DFT results

At the PET-OMat-S (machine-learned potential) level, a neutral Sb-site vacancy (V_Sb) in cubic Li3Sb (32-atom cell, Sb-rich growth conditions) shows an energy of formation of 3.18 eV.

At the PBEsol level, a neutral Th-site vacancy (V_Th) in cubic ThNi2 intermetallic (Fd-3m) (24-atom cell, Th-rich growth conditions) shows an energy of formation of -0.89 eV.

At the PBEsol level, a neutral As vacancy (next to 2 Al and 2 Ga) in GaAl4As5 (Imm2) (30-atom cell, from the pure elements) shows an energy of formation of 3.57 eV.

At the PBEsol level, neutral interstitial H (H_i) in rhombohedral copper aluminum telluride CuAlTe2 (R-3m) (28-atom supercell, referenced to the pure elements) shows an energy of formation of 0.73 eV.

According to r2SCAN, a neutral C-site vacancy (V_C) (site 1 of 3) in monoclinic tantalum niobium carbide Ta3Nb2C5 (C2/m) (30-atom supercell, referenced to the pure elements) (remark: doubtful: it includes the strain energy of another functional's geometry) has an energy of formation of 0.45 eV.

According to PBE+D3(BJ), neutral interstitial F (F_i) in trigonal indium aluminum antimonide In2AlSb3 (P3m1) (24-atom supercell, referenced to the pure elements) has an energy of formation of -3.24 eV.

At the r²SCAN+D3(BJ) level, a neutral La-site vacancy (V_La) in rock-salt LaSb (Fm-3m) (32-atom cell, Sb-rich growth conditions) shows an energy of formation of 3.34 eV.

According to LDA, a neutral Mo vacancy in 2H-MoS2 (P63/mmc) (24-atom cell, S-rich) (remark: doubtful: it includes the strain energy of another functional's geometry) has an energy of formation of 3.84 eV.